We ran r²SCAN+rVV10 on CrNbS5 (P21/m) (at 600 K) and found that its phonon frequency below which 50% of the heat is carried is 68 cm^-1 and its phonon frequency below which 90% of the heat is carried is 151 cm^-1.
When trigonal AgAsTeO6 (P-31c) (at 600 K) is calculated with r²SCAN, the phonon frequency below which 50% of the heat is carried is 157 cm^-1 and the phonon frequency below which 90% of the heat is carried is 372 cm^-1.
When Bi2Sb2Te3Se3 (R3m) (at 300 K) is calculated with r²SCAN+rVV10, the phonon frequency below which 50% of the heat is carried is 28 cm^-1 and the phonon frequency below which 90% of the heat is carried is 94 cm^-1.
When rhombohedral RbBiTe2 (R-3m) (at 300 K) is calculated with r²SCAN+rVV10, the phonon frequency below which 50% of the heat is carried is 38 cm^-1 and the phonon frequency below which 90% of the heat is carried is 88 cm^-1.
When cubic Li4Be3(AsO4)3Cl (P-43n) (at 600 K) is calculated with r²SCAN, the phonon frequency below which 50% of the heat is carried is 53 cm^-1 and the phonon frequency below which 90% of the heat is carried is 104 cm^-1.
We ran r²SCAN+rVV10 on rhombohedral ordered Ba3As0.5P1.5 (R3) (at 600 K) and found that its phonon frequency below which 50% of the heat is carried is 25 cm^-1 and its phonon frequency below which 90% of the heat is carried is 88 cm^-1.
When orthorhombic Sc3GaO6 (Cmc2_1) (at 300 K) is calculated with r²SCAN, the phonon frequency below which 50% of the heat is carried is 84 cm^-1 and the phonon frequency below which 90% of the heat is carried is 231 cm^-1.
When tetragonal BaMnPF (P4/nmm) (at 300 K) is calculated with r²SCAN, the phonon frequency below which 50% of the heat is carried is 52 cm^-1 and the phonon frequency below which 90% of the heat is carried is 148 cm^-1.
We ran r²SCAN+U on Mn3Cr2Si3O12 (Ia-3d) (at 600 K) and found that its phonon frequency below which 50% of the heat is carried is 61 cm^-1 and its phonon frequency below which 90% of the heat is carried is 406 cm^-1.
When monoclinic Cs2NiP2S6 (P2_1/c) (at 300 K) is calculated with r²SCAN+rVV10, the phonon frequency below which 50% of the heat is carried is 33 cm^-1 and the phonon frequency below which 90% of the heat is carried is 134 cm^-1.
When trigonal LaPtAlO6 (P312) (at 300 K) is calculated with r²SCAN, the phonon frequency below which 50% of the heat is carried is 61 cm^-1 and the phonon frequency below which 90% of the heat is carried is 173 cm^-1.
We ran r²SCAN+U on orthorhombic Cu2CoO3 (Pmmn) (at 300 K) and found that its phonon frequency below which 50% of the heat is carried is 65 cm^-1 and its phonon frequency below which 90% of the heat is carried is 221 cm^-1.